Crystal	Symmetry	Case	Method	Result
Ca2GaO5V	Pnma	temperature: 300	Boltzmann equation in PET-OMat, on a structure that the potential relaxed and DFT didn't	mean lattice thermal conductivity at 300 K by the Boltzmann equation in a learned potential 5.17 W/(m K); lattice thermal conductivity in its best direction at 300 K by the Boltzmann equation in a learned potential 5.60 W/(m K); lattice thermal conductivity in its worst direction at 300 K by the Boltzmann equation in a learned potential 4.92 W/(m K); ratio of the best direction's lattice thermal conductivity to the worst's at 300 K by the Boltzmann equation in a learned potential 1.14; mean lattice thermal conductivity with one isotope of each element at 300 K by the Boltzmann equation in a learned potential 5.19 W/(m K); mean width of the phonons, as a share of their frequency, at 300 K by the Boltzmann equation in a learned potential 1.98 %
GaMg6Zn3	P63mc	-	revTPSS	magnetic moment 0.00 μB per atom
LiCu3Tc6Te3S8	R-3c	-	r2SCAN meta-GGA	shear modulus 20 GPa; Young's modulus 52 GPa
AlCa2O6Sb	P21/c	temperature: 300	r2SCAN meta-GGA	lattice thermal conductivity along c at 300 K by the Boltzmann equation in r2SCAN 8.32 W/(m K)
MgGe3Se4	R3	-	B3LYP	theoretical band gap 2.24 eV
Co2Ni4Ta3Zn3	P-3m1	-	r2SCAN meta-GGA	formation energy -0.24 eV per atom
Nb2PdTe6	C2/m	-	r2SCAN meta-GGA	magnetic moment 0.00 μB per atom
S2Ti	P63/mmc	-	HSE06+D3	magnetic moment 0.00 μB per atom
Be2C2Si	P-4m2	-	r2SCAN+rVV10	density 2.88 g/cm³; cohesive energy 5.67 eV/atom
Mg2P2Se6	P-31c	-	HSE06+D3	theoretical band gap 2.97 eV
Li2InAl	F-43m	(331) surface	r2SCAN meta-GGA	surface energy 0.70 J/m²
BaF6IrLi	F-43m	-	r2SCAN meta-GGA	magnetic moment 0.00 μB per atom